DFT results

With DFT (r2SCAN), we obtain for Ta replacing Zr in tetragonal Zr4PtGa in I422, no. 97 (1 in 16) a lattice constant a of 6.677 Å, a lattice constant c of 5.397 Å, a mean distance from the doped site to its 15 nearest neighbours of 3.220 Å and a change in volume per atom of -1.114 %.

With HISS, we obtain for the (110) surface of YPt2Ge in Pnma (7.6 Å film) a density of states within about 0.2 eV of the Fermi level of 0.323 states/eV per atom.

Calculations on Zn replacing Rh in hexagonal WRh3 in P63/mmc, no. 194 (1 in 18) with BLYP (remark: doubtful: it includes the strain energy of another functional's geometry) yield a substitution energy of 0.04 eV.

With r²SCAN+SOC, we obtain for Mg4Au3In in R-3m a density of states within about 0.4 eV of the Fermi level of 0.273 states/eV per atom.

Calculations on orthorhombic Pt3Ge2 in Cmcm, no. 63 with hybrid DFT (HSE06) yield a density of states within about 0.4 eV of the Fermi level of 0.301 states/eV per atom.

Calculations on Cl replacing F (next to 1 Bi and 1 Zn) in monoclinic ZnBi2F8 in C2/m, no. 12 (1 in 32) with hybrid DFT (HSE06) (remark: doubtful: two programs disagree under PBEsol) yield a lattice constant a of 10.06 Å, a lattice constant c of 4.881 Å and a change in volume per atom of 1.801 %.

With DFT-PBEsol, we obtain for P replacing As (site 1 of 3) in triclinic In3Ga2AlAs6 in P1, no. 1 (1 in 18) a substitution energy of -0.07 eV.

Calculations on orthorhombic SrS2O in Aea2, no. 41 with LAK yield a volume of 23.5 Å³ per atom.

With GAM, we obtain for orthorhombic Fe5Ag4Ni in Pmmm, no. 47 (remark: doubtful: it includes the strain energy of another functional's geometry) a formation energy of 0.44 eV per atom.

With DFT-PBEsol, we obtain for orthorhombic NbWNi2Ge2 in Pmn21, no. 31 a density of states within about 0.4 eV of the Fermi level of 0.514 states/eV per atom and an energy of mixing from NbNiGe and WNiGe in the Pnma structure of -10.96 meV/atom.

With BEEF-vdW, we obtain for the (100) surface of Cd4ZnS4Te in I-4m2 (8.3 Å film) an ionization potential of 5.39 eV.

Calculations on the tetragonal CoNi2Cu(100) surface in I4/mmm, no. 139 (5.2 Å film) with DFT (r2SCAN) yield a surface energy of 2.19 J/m².

With hybrid DFT (HSE06), we obtain for Nb replacing Cu in chalcopyrite copper gallium selenide (1 in 10) a computed widest gap near the Fermi level of 1.136 eV and a computed gap between filled and empty levels of 0.091 eV. Measurements on undoped CuGaSe2 (I-42d) find a band gap of 1.63 eV.

Calculations on Sn replacing Si in tetragonal ditantalum silicide (Ta2Si) in I4/mcm, no. 140 (1 in 8) with r²SCAN+SOC yield a density of states within about 0.4 eV of the Fermi level of 0.507 states/eV per atom.

Calculations on the (100) surface of TaNb2Ge2 in P4/mbm (10.2 Å film) with HSEsol yield a density of states within about 0.2 eV of the Fermi level of 0.393 states/eV per atom.

With HISS, we obtain for lanthanum stannate pyrochlore a computed widest gap near the Fermi level of 5.330 eV and a computed gap between filled and empty levels of 5.330 eV. Measurements on it find a band gap of 4.5 eV (pyrochlore).

Calculations on a sheet of HfTiSnS6 in Cm (2 layers) with HISS yield a mean electron effective mass of 0.47 electron masses.

With DFT (LDA), we obtain for tetragonal Ag2CuSnTe4 in I-42m, no. 121 (remark: doubtful: it includes the strain energy of another functional's geometry) a formation energy of 0.05 eV per atom.

Calculations on Sb replacing P in monoclinic Sr4PSe2 in P21/m, no. 11 (1 in 4) with BLYP (remark: doubtful: it includes the strain energy of another functional's geometry) yield a substitution energy of -0.16 eV.

Calculations on RbTlClBr in P4/mmm with DD-r²SCANH yield a computed widest gap near the Fermi level of 5.010 eV and a computed gap between filled and empty levels of 5.010 eV.

Calculations on the rhombohedral AgCu3Al3(11-20) surface in R3m, no. 160 (4.1 Å film) with DFT (r2SCAN) (remark: doubtful: the cells may differ in a second way, such as a distortion that only some of them made, so their differences needn't come from the stated change) yield a mean distance to the nearest neighbour of 2.488 Å, a distance between the film's outermost nuclei of 2.943 Å and a shortest distance between two atoms of 2.289 Å.

With DFT (r2SCAN), we obtain for a neutral Zn vacancy (site 1 of 2) in monoclinic Rb2Zn3O4 in C2/c, no. 15 (36-atom cell) a mean outward shift of the defect site's first shell of neighbours of 0.408 Å and a largest shift of a host atom of 0.511 Å.

With hybrid DFT (HSE06), we obtain for the tetragonal W2CoPt(100) surface in I4/mmm, no. 139 (9.4 Å film) a density of states within about 0.2 eV of the Fermi level of 0.669 states/eV per atom.

With DFT-PBEsol, we obtain for orthorhombic In5SbP2S3 in Pmm2, no. 25 a formation energy of -0.29 eV per atom.